Within DD-PBE0 on HSE06 geometries, the Nᵢ–Ga_Al pair in wurtzite AlN (charge +1, spin 1, about Cs symmetry, nucleus: N with 1 N at 1.27 Å and 2 Al at 1.88 Å, part of the defect, 1.27 Å from the atom with the most spin) is found to have an isotropic ¹⁴N hyperfine coupling a of 9.42 MHz, an axial ¹⁴N hyperfine coupling b (A∥ = a + 2b) of 12.1 MHz, a quadrupole coupling eQVzz/h of ¹⁴N of -1.45 MHz and a net spin on the atom (in its Voronoi cell) of 0.780 electrons. The Vac_Ga–Mn_Ga pair in α-GaN (charge 0, spin 5/2, about Cs symmetry, nucleus: N with 1 Mn at 1.72 Å and 2 Ga at 1.95 Å, 1.72 Å from the atom with the most spin) was studied in r²SCAN on HSE06 geometries (remark: may be spin-contaminated; in a test radical the isotropic part was over 25% off the all-electron value), where its isotropic ¹⁴N hyperfine coupling a equals -4.10 MHz and its axial ¹⁴N hyperfine coupling b (A∥ = a + 2b) equals -1.35 MHz. Within r²SCAN on HSE06 geometries, the P_Si–Mg_Si pair in beta-Si₃N₄ (charge +1, spin 1, about C1 symmetry, nucleus: N with 2 Si at 1.72 to 1.74 Å and 1 Mg at 1.98 Å, 3.17 Å from the atom with the most spin) (remark: in a test radical the isotropic part was over 25% off the all-electron value) is found to have an isotropic ¹⁴N hyperfine coupling a of 13.8 MHz and an axial ¹⁴N hyperfine coupling b (A∥ = a + 2b) of 12.2 MHz. Within r²SCAN on HSE06 geometries, C on B's site next to Mg on B's site in h-BN (space group P63/mmc) (at the measured lattice, charge +1, spin 1/2, about C1 symmetry, nucleus: N with 2 B at 1.40 to 1.41 Å and 1 Mg at 1.94 Å, 2.66 Å from the atom with the most spin) (remark: in a test radical the isotropic part was over 25% off the all-electron value) is found to have an isotropic ¹⁴N hyperfine coupling a of 44.4 MHz and an axial ¹⁴N hyperfine coupling b (A∥ = a + 2b) of 14.7 MHz. Within DD-PBE0 on HSE06 geometries, the N_O–Hf_Si pair in alpha-quartz SiO₂ (space group No. 154) (charge +1, spin 1, about C1 symmetry, nucleus: N with 1 Si at 1.81 Å and 1 Hf at 2.33 Å, part of the defect and with the most spin) is found to have an isotropic ¹⁴N hyperfine coupling a of 27.4 MHz, an axial ¹⁴N hyperfine coupling b (A∥ = a + 2b) of -22.3 MHz, a quadrupole coupling eQVzz/h of ¹⁴N of -4.83 MHz and a net spin on the atom (in its Voronoi cell) of 1.878 electrons. Within HSE06, the N_O–F_O pair in tetragonal rutile SnO₂ (charge +1, spin 1/2, about C2v symmetry, nucleus: N with 3 Sn at 2.09 to 2.15 Å, part of the defect and with the most spin) is found to have an isotropic ¹⁴N hyperfine coupling a of 32.4 MHz, an axial ¹⁴N hyperfine coupling b (A∥ = a + 2b) of 41.8 MHz, a quadrupole coupling eQVzz/h of ¹⁴N of 4.02 MHz, a field-gradient asymmetry η of 0.05, a net spin on the atom (in its Voronoi cell) of 0.938 electrons and a net s spin on the atom (in its PAW sphere) of 0.023 electrons. Within PBEsol on HSE06 geometries, the N_O–N_O pair in sinoite (Si₂N₂O) (charge +1, spin 1/2, about Cs symmetry, nucleus: N with 3 Si at 1.70 to 1.73 Å, 2.75 Å from the atom with the most spin, mean of 2 alike) is found to have an isotropic ¹⁴N hyperfine coupling a of 2.94 MHz, an axial ¹⁴N hyperfine coupling b (A∥ = a + 2b) of 1.21 MHz, a quadrupole coupling eQVzz/h of ¹⁴N of -2.13 MHz and a net spin on the atom (in its Voronoi cell) of 0.021 electrons. N on O's site next to N on O's site in ZrSiO4 (space group I41/amd) (charge +1, spin 1/2, about C1 symmetry, nucleus: N with 1 N at 1.36 Å, 1 Si at 1.77 Å and 2 Zr at 2.25 to 2.43 Å, part of the defect, 1.36 Å from the atom with the most spin) was studied in DD-PBE0 on HSE06 geometries (remark: a lower, rearranged state exists), where its isotropic ¹⁴N hyperfine coupling a equals 12.6 MHz, its axial ¹⁴N hyperfine coupling b (A∥ = a + 2b) equals 12.8 MHz, its quadrupole coupling eQVzz/h of ¹⁴N equals 4.10 MHz and its net spin on the atom (in its Voronoi cell) equals 0.242 electrons. Al on Zr's site next to N on O's site in monoclinic ZrO2 (space group P21/c) (charge +1, spin 1/2, on the O site with 3 Zr at a mean 2.09 Å, about C1 symmetry, nucleus: N with 1 O at 1.39 Å, 1 Al at 1.93 Å and 1 Zr at 2.24 Å, part of the defect and with the most spin) was studied in HSE06 (remark: this charge is never the stable one), where its isotropic ¹⁴N hyperfine coupling a equals 32.0 MHz, its axial ¹⁴N hyperfine coupling b (A∥ = a + 2b) equals 41.3 MHz, its quadrupole coupling eQVzz/h of ¹⁴N equals -6.50 MHz, its field-gradient asymmetry η equals 0.64, its net spin on the atom (in its Voronoi cell) equals 0.793 electrons and its net s spin on the atom (in its PAW sphere) equals 0.021 electrons. The Ti_Hf–N_O pair in monoclinic HfO₂ (charge +2, spin 1/2, on the O site with 3 Hf at a mean 2.08 Å, about C1 symmetry, nucleus: N with 1 O at 1.37 Å, 1 Ti at 2.01 Å and 1 Hf at 2.34 Å, part of the defect and with the most spin) was studied in r²SCAN on HSE06 geometries (remark: in a test radical the isotropic part was over 25% off the all-electron value), where its isotropic ¹⁴N hyperfine coupling a equals 58.5 MHz and its axial ¹⁴N hyperfine coupling b (A∥ = a + 2b) equals 40.8 MHz. N on O's site next to interstitial H in cubic Y2O3 (space group Ia-3) (charge -1, spin 1/2, about C1 symmetry, nucleus: N with 1 H at 1.03 Å and 4 Y at 2.32 to 2.43 Å, part of the defect, 2.43 Å from the atom with the most spin) was studied in HSE06 (remark: this charge is never the stable one), where its isotropic ¹⁴N hyperfine coupling a equals 3.09 MHz, its axial ¹⁴N hyperfine coupling b (A∥ = a + 2b) equals 0.23 MHz, its quadrupole coupling eQVzz/h of ¹⁴N equals 2.70 MHz, its field-gradient asymmetry η equals 0.48, its net spin on the atom (in its Voronoi cell) equals 0.005 electrons and its net s spin on the atom (in its PAW sphere) equals 0.001 electrons.